Computed values

formula & symmetry & system & functional & remark & result \\
\hline
Ti4CN & Cmmm & - & DFT-PBEsol & - & density of states within about 0.2 eV of the Fermi level 0.574 states/eV per atom \\
IrPtAu2 & P-6m2 & (11-20) surface, 5.5 Å film & DFT (LDA) & - & density of states within about 0.2 eV of the Fermi level 1.022 states/eV per atom \\
ordered W$_{0.5}$Mo$_{0.5}$Si$_{2}$ & - & thin film exposing the (010) face, approximately 8 Å in thickness, {001}-oriented with respect to the parent tetragonal axes & DFT-PBEsol & doubtful & density of states within about 0.2 eV of the Fermi level 0.509 states/eV per atom \\
WReB & Fmmm & - & DFT-PBEsol & - & density of states within about 0.2 eV of the Fermi level 0.554 states/eV per atom \\
(100) NiPdGe$_{2}$ surface & Pmn2$_{1}$ & film thickness 3.5 Å & optB86b-vdW & - & density of states within about 0.2 eV of the Fermi level 0.648 states/eV per atom \\
(110) CsCl-type NiAl surface & - & film thickness 16.4 Å & optB88-vdW & - & density of states within about 0.2 eV of the Fermi level 0.487 states/eV per atom \\
TaWGe2Si2 & - & (100) film, about 8 Å thick (on the ordered crystal's own axes), with C for the outermost Ge & DFT-PBEsol & - & density of states within about 0.2 eV of the Fermi level 0.528 states/eV per atom \\
(010) TiTaNbMo$_{3}$ surface & Cmm2 & film thickness 6.8 Å & DFT-PBE & - & density of states within about 0.2 eV of the Fermi level 1.174 states/eV per atom \\
ScS & - & (110) film, about 11 Å thick, with In for the outermost Sc & optB88-vdW & - & density of states within about 0.2 eV of the Fermi level 0.346 states/eV per atom \\
(0001) hexagonal close-packed Ni surface & - & film thickness 16.3 Å & DFT-PBE & - & density of states within about 0.2 eV of the Fermi level 2.086 states/eV per atom; spin polarisation near the Fermi level -83.57 %; largest spin moment on one atom 0.669 μB \\
(11$\bar{2}$0) VMoN$_{2}$ surface & P$\bar{6}$m2 & film thickness 5.7 Å & DFT (LDA) & - & density of states within about 0.2 eV of the Fermi level 0.606 states/eV per atom \\
TiAl4 & C2/m & - & DFT-PBEsol & - & density of states within about 0.2 eV of the Fermi level 0.499 states/eV per atom \\
ZrNiAl & P-62m & (10-10) surface, 17.9 Å film & DFT-r2SCAN & - & density of states within about 0.2 eV of the Fermi level 0.573 states/eV per atom \\
(11$\bar{2}$0) NbVN$_{2}$ surface & P3m1 & film thickness 7.7 Å & DFT-PBE & - & density of states within about 0.2 eV of the Fermi level 0.591 states/eV per atom \\
ZrCuSiAs & P4/nmm & (100) surface, 7.3 Å film & DFT-PBEsol & - & density of states within about 0.2 eV of the Fermi level 0.529 states/eV per atom \\
NbSe2 & P63/mmc & sheet, 2 layers & r²SCAN+rVV10 & - & density of states within about 0.2 eV of the Fermi level 0.870 states/eV per atom \\
(110) MgLiSn surface & F$\bar{4}$3m & film thickness 9.0 Å & r²SCAN+D3(BJ) & - & density of states within about 0.2 eV of the Fermi level 0.554 states/eV per atom \\
(001) Pt surface & - & film thickness 9.9 Å & DFT (LDA) & - & density of states within about 0.2 eV of the Fermi level 1.876 states/eV per atom \\
(110) Y$_{2}$PtZn surface & P4/mmm & film thickness 7.5 Å & DFT-r2SCAN & - & density of states within about 0.2 eV of the Fermi level 0.682 states/eV per atom \\
NiTi$_{2}$ & - & thin film exposing the (111) face, around 10 angstroms thick, outermost titanium swapped out for tungsten & SCAN & - & density of states within about 0.2 eV of the Fermi level 1.082 states/eV per atom \\
TaN & - & thin film exposing the (10$\bar{1}$0) face, around 8 angstroms thick, outermost tantalum swapped out for tungsten & DFT-PBE & - & density of states within about 0.2 eV of the Fermi level 0.751 states/eV per atom \\
(100) FeNiB$_{2}$ surface & Pmn2$_{1}$ & film thickness 9.2 Å & RPBE & doubtful & density of states within about 0.2 eV of the Fermi level 0.488 states/eV per atom \\
(101) CsMn$_{2}$P$_{2}$ surface & I4/mmm & film thickness 3.6 Å & DFT-PBEsol & doubtful & density of states within about 0.2 eV of the Fermi level 0.389 states/eV per atom; spin polarisation near the Fermi level -48.40 % \\
MnP-type IrSi & - & - & DFT-PBEsol & - & density of states within about 0.2 eV of the Fermi level 0.369 states/eV per atom \\
half-Heusler MgCuBi & F-43m & - & PBE+D3(BJ) & - & density of states within about 0.2 eV of the Fermi level 0.200 states/eV per atom; mean Fermi velocity 8.296 10⁵ m/s \\
(111) L12 Zr$_{3}$Al surface & - & film thickness 7.6 Å & DFT-PBE & - & density of states within about 0.2 eV of the Fermi level 1.810 states/eV per atom \\
(11$\bar{2}$0) Ti$_{2}$CN surface & R$\bar{3}$m & film thickness 7.5 Å & DFT (LDA) & - & density of states within about 0.2 eV of the Fermi level 0.335 states/eV per atom \\
LiBi & P4/mmm & (110) surface, 4.7 Å film & WC & doubtful & density of states within about 0.2 eV of the Fermi level 0.427 states/eV per atom \\
3R-NbS$_{2}$ & - & 2D form, 4L & DFT-PBEsol & - & density of states within about 0.2 eV of the Fermi level 0.923 states/eV per atom \\
(100) ordered W$_{0.6}$Mo$_{0.4}$ surface & C2/m & film thickness 6.5 Å & DFT-PBE & - & density of states within about 0.2 eV of the Fermi level 1.009 states/eV per atom \\
(010) TaWMo surface & Fmm2 & film thickness 4.6 Å & DFT-PBE & - & density of states within about 0.2 eV of the Fermi level 1.159 states/eV per atom \\
YAuSn & - & (10-10) film, about 8 Å thick & DFT-PBEsol & - & density of states within about 0.2 eV of the Fermi level 0.533 states/eV per atom \\